DFT results

compound & symmetry & functional & remark & result \\
\hline
HgCd2STe2 & Cm & DFT-r2SCAN & - & B_0 46 GPa \\
Fe2Ni2Al & R-3m & TM & - & magnetization M 1.17 μ_B/atom \\
Y5Ge & C2/m & PET-OMat-S (machine-learned potential) & doubtful & volume per atom 30.4 Å³ per atom \\
InSb2GaAlAs5 & Cm & DFT (LDA) & - & ΔE_f 0.00 eV atom⁻¹ \\